DFT results

formula  space group  system  method  remark  result
bare β-Si3N4 (0001) surface  -  C atom (bonded to 2 F and 2 C; C-F 1.33 Å, C-C 1.57 to 1.58 Å; one of 3 alike) of intact adsorbed octafluorocyclobutane, at a coverage of 0.67/nm²  r²SCAN on r²SCAN+rVV10 geometries  the surface is metastable, as it has a lower form; at best metastable, as a reacted form is lower; less sure, as electrons probably drifted into a level that the hole pulls down  net Bader charge of the core-ionized carbon atom, core-hole charge included 0.43 e; adsorbate's uptake of Bader electrons in response to core ionisation (overstates the charge transfer) 0.12
amorphous InGaZnO4 with 6.9 OH per nm²  -  surface O atom (bonded to Zn and Ga, and to Si of the adsorbate; 0.4 Å below the adsorbate-free surface's top heavy atom) beside reacted SiH2(NEt2)2 (turned into C8H23N2Si (with H from the slab, on Ga and O)), coverage 0.43 per nm²  r²SCAN+rVV10  one small patch, and a learned potential made the glass; the surface is metastable, as it has a lower form; other products may be lower  O-Zn bond distance 1.92 Å; O-Ga bond distance 2.08 Å; O(surface)-Si(adsorbate) bond distance 1.66 Å
4H-SiC  P63mc  Mg on Si's site next to Si on C's site, 4H polytype, charge +3, spin 1/2, on the quasi-cubic site of C and the quasi-cubic site of Si, about Cs symmetry, nucleus: Si with 3 C at 1.83 to 1.91 Å and 1 Mg at 2.37 Å, with the most spin, mean of 2 alike  PBEsol on HSE06 geometries  the isotropic part lacks core polarization  isotropic ²⁹Si hyperfine parameter A_iso -111 MHz; ²⁹Si anisotropic HFCC A_aniso (A∥ = A_iso + 2A_aniso) -32.8 MHz
gas-phase ligand exchange Hf(N(CH3)2)3Cp + Si2H6 → HfH(N(CH3)2)2Cp + CH3N(CH3)SiH2SiH3  -  -  ωB97M-V//ωB97X-D3(BJ)  not checked against measurements; the saddle lies below the separated products  singlet TS enthalpy relative to isolated reactants (T = 298 K) 23.9 kJ mol⁻¹
wurtzite ZnO  P63mc  Re on Zn's site, charge +3, spin 1, about C3v symmetry, nucleus: Zn with 4 O at 1.95 to 2.09 Å, 3.46 Å from the atom with the most spin, mean of 3 alike  PBEsol on HSE06 geometries  the isotropic part lacks core polarization  isotropic part of the zinc-67 hyperfine coupling 8.09 MHz; Zn-67 anisotropic HFCC A_dip (A∥ = A_iso + 2A_dip) 0.52 MHz
zinc-blende ZnS  #216  missing Zn atom, net magnetization 1 μB (q = +1), 0 μB (q = 0)  r²SCAN  the spin is unsure; one charge would lose its carrier to a band; such values missed their lab check  1D effective phonon energy ħΩ, charge +1, +1/0 CCD 13 meV; Franck–Condon shift d_FC in charge state 0, from the geometry of charge state +1 0.16 eV; Huang-Rhys parameter for charge state 0, from the relaxed geometry of charge state +1 6.5; 1D effective phonon energy ħΩ, charge 0, +1/0 CCD 18 meV; spectral width of the emission at T = 0 K (e⁻ capture, initial q = +1) 0.17 eV
the reaction Ru(CH3NC(CH3)NCH2)(Me-amd)* → Ru(Me-amd)* + CH3NC(CH3)NCH2* on Ru(10-15)  -  Me-amd: N,N'-dimethylacetamidinate  harmonic transition-state theory on optB88-vdW//rev-vdW-DF2  the same calculation in rev-vdW-DF2 missed its lab check on barriers  log10 of the forward rate coefficient in s⁻¹ at 200 °C 11.0; log10 of the forward rate coefficient in s⁻¹ at 300 °C 11.3; log10 of the forward rate coefficient in s⁻¹ at 400 °C 11.5; lg(k_rev/s⁻¹) at 300 °C, site-normalised, unit coverages 6.9
amorphous SiO2 with 4.1 OH per nm²  -  C atom (in C3H9OSi; bonded to 3 H and Si; one of 2 alike) of the adsorbed product of the step O-H* + SiMe3(OMe) → O-SiMe2(OMe)* + CH4, coverage 0.69 per nm²  PBEsol ΔSCF on r²SCAN+rVV10 geometries  not checked against measurements; one small patch, and a learned potential made the glass; the surface is metastable, as it has a lower form; the product may have lower forms  C 1s binding energy shift with respect to C bonded to 3 H and Si in gaseous methoxytrimethylsilane 0.05 eV
CH3N(CH3)CH2CHNCH on Al-terminated NiAl(100)  -  -  rev-vdW-DF2  this method missed its lab check  formation energy E_f with respect to gaseous CH4, NH3 and H2 3.49 eV
CH3 on Ir(111) in the presence of preadsorbed Cp (1.9 × 10¹⁴ cm⁻²)  -  surface cell area 1.61 nm²  rev-vdW-DF2  the layer has a lower arrangement that the search missed  minimum bond length from adsorbed-species carbon to surface iridium 2.12 Å; length of the C–H bond in the adsorbed state 1.10 Å
reaction Hf(NH2)CpCl2* → HfCp(NH)Cl2* + H* on Hf/N-terminated HfN(100)  -  -  harmonic transition-state theory on optB88-vdW//rev-vdW-DF2  the same calculation in rev-vdW-DF2 missed its lab check on barriers; the barrier may be too low, as DFT didn't follow the whole path  log10 of the forward rate coefficient in s⁻¹ at 200 °C 0.9; log10 of the forward rate coefficient in s⁻¹ at 300 °C 3.2; log10 of the forward rate coefficient in s⁻¹ at 400 °C 4.7; lg(k_rev/s⁻¹) at 300 °C, site-normalised, unit coverages -0.5
aqueous cleavage of the Si-O bond of Si(OH)3-OC(O)CH3 (a cluster model of deposited SiO2) by acid hydrolysis with H3O⁺  -  3 additional explicit water molecules, 1 M etchant, associative mechanism  ωB97M-V/SMD//B3LYP-D4  this method missed its lab check; probably too high, as the hydronium must stay beside the bond  reactant-complex free energy at 25 °C, referenced to the free reactants 26.2 kJ mol⁻¹; ΔG of TS1 for Si-O bond formation at 25 °C with respect to the separate reactants 59.9 kJ mol⁻¹; Gibbs energy of the addition intermediate at 25 °C measured from the isolated reactants 47.2 kJ mol⁻¹; relative Gibbs energy of TS2 (Si-O cleavage and H transfer, 25 °C, separated reactants = 0) 50.2 kJ mol⁻¹; Gibbs energy ΔG of the post-reactive complex relative to the reactants at infinite separation (25 °C) 19.8 kJ mol⁻¹
HfZrO4  #7  C-C pair (C_O–C_O), polar orthorhombic phase, Hf and Zr in alternate (001) planes, charge +1, spin 1/2, on the O site with 2 Hf and 2 Zr at a mean 2.19 Å and the O site with 2 Hf and 2 Zr at a mean 2.19 Å, about C1 symmetry, nucleus: O with 2 Hf at 2.05 to 2.12 Å and 1 Zr at 2.06 Å, 2.71 Å from the atom with the most spin  HSE06  this charge is never the stable one  ¹⁷O isotropic hyperfine coupling constant -8.42 MHz; axial component of the ¹⁷O hyperfine tensor, (A∥ − A_iso)/2 -4.02 MHz; C_Q(¹⁷O) 1.34 MHz; asymmetry parameter of the electric-field-gradient (EFG) tensor 0.66; spin density integrated over the atom's Voronoi cell 0.029 electrons; s-orbital spin population in the atom's PAW sphere 0.001 electrons
H-covered GaN(000-1) surface  -  reaction GeH4(g) + H* → GeH3* + H2(g) (exchange with a surface group; the molecule's Ge atom gives one of its own H atoms to the leaving group, and takes the surface's) at a surface N atom, 0.75 ML H coverage, 1.05 nm² surface cell  transition-state theory on r²SCAN+rVV10  not checked against measurements; a lower path may exist  log10 of the rate in s⁻¹ per unoccupied site for gas-phase reactant at 1 Torr crossing the barrier at 700 °C -5.5; log10 of the rate in s⁻¹ per unoccupied site for gas-phase reactant at 1 Torr crossing the barrier at 900 °C -3.2; log10 of the rate in s⁻¹ per unoccupied site for gas-phase reactant at 1 Torr crossing the barrier at 1100 °C -1.5; log10[k(700 °C)/s⁻¹], starting from an intermediate -0.6; log10[k(900 °C)/s⁻¹], starting from an intermediate 2.0; log10[k(1100 °C)/s⁻¹], starting from an intermediate 3.8
Ta2Si  #140  free-standing 0.73 nm thick (110) film, atomic layers: 7, termination: Ta on Si (both faces), unrelaxed first interlayer spacing: 0.75 Å, temperature: 300 K, current direction: [001]  PBEsol on rescaled r²SCAN geometries  not checked against measurements  conductance per unit width in the ballistic limit (Fermi energy shifted by -0.2 eV) 5.16 G₀/nm; conductance per unit width in the ballistic limit (Fermi energy shifted by -0.1 eV) 5.41 G₀/nm; conductance per unit width in the ballistic limit (Fermi energy shifted by +0.1 eV) 6.39 G₀/nm; conductance per unit width in the ballistic limit (Fermi energy shifted by +0.2 eV) 6.37 G₀/nm
o-HfO2  #29  Ta-Sr pair (Ta_Hf–Sr_Hf), charge -2, spin 1/2, about C1 symmetry, nucleus: O with 3 Hf at 2.12 to 2.28 Å and 1 Ta at 2.15 Å, 2.15 Å from the atom with the most spin  r²SCAN on HSE06 geometries  the electron may be partly the host's own; in a test radical the isotropic part was over 25% off the all-electron value  ¹⁷O isotropic hyperfine coupling constant -2.42 MHz; axial component of the ¹⁷O hyperfine tensor, (A∥ − A_iso)/2 -3.14 MHz